Calculated properties

When the (0 1 0) surface of Sr₃Al₂Ge₂ in Immm, No. 71 (4.8 Å film) is calculated with r2SCAN, the surface energy γ is 0.80 J/m^2.

We ran MACE-MPA-0 (machine-learned potential) on the (11-20) surface of BaSrPdGa in R3m, No. 160 (4.4 Å film) and found that its surface energy γ is 0.46 J/m^2.

We ran LDA on the (0 1 0) surface of RbCaBrI₂ in P2₁/m, No. 11 (9.2 Å film) (remark: doubtful: it includes the strain energy of another functional's geometry) and found that its surface energy γ is 0.24 J/m^2.

We ran HSE06 on the (0001) surface of Au₂Sn₃ in P6₃/mmc, No. 194 (19.7 Å film) (remark: doubtful: it includes the strain energy of another functional's geometry) and found that its surface energy γ is 0.54 J/m^2.

We ran r²SCAN+SOC on the (0 1 0) surface of TiAs2-type hafnium diantimonide (18.7 Å film) (remark: doubtful: it includes the strain energy of another functional's geometry) and found that its surface energy γ is 0.84 J/m^2.

When the (1 0 0) surface of V-phase Sc₂AlSi₂ (13.1 Å film) is calculated with PBEsol, the surface energy γ is 1.64 J/m^2.

We ran LDA on the (0 0 1) surface of Cr₂As in P4/nmm, No. 129 (18.7 Å film) (remark: doubtful: it includes the strain energy of another functional's geometry) and found that its surface energy γ is 1.30 J/m^2.

When the (1 0 0) surface of FrCdP in P4/nmm, No. 129 (15.7 Å film) is calculated with HSEsol+SOC (remark: doubtful: it includes the strain energy of another functional's geometry), the surface energy γ is 0.43 J/m^2.

We ran LDA on the (1 1 0) surface of CoPtNi₂Al₄ in P4mm, No. 99 (10.2 Å film) (remark: doubtful: it includes the strain energy of another functional's geometry) and found that its surface energy γ is 2.05 J/m^2.

When the (11-20) surface of Mg₂YCu₂Ge₂ in R-3m, No. 166 (4.2 Å film) is calculated with MACE-MPA-0 (machine-learned potential), the surface energy γ is 0.88 J/m^2.

We ran HSE06 on the (1 1 0) surface of Sc₂FePt in P4/mmm, No. 123 (9.0 Å film) (remark: doubtful: it includes the strain energy of another functional's geometry) and found that its surface energy γ is 0.87 J/m^2.

When the (1 0 0) surface of BaPtGe₃ in I4mm, No. 107 (6.8 Å film) is calculated with PET-OMAD-S (machine-learned potential), the surface energy γ is 0.79 J/m^2.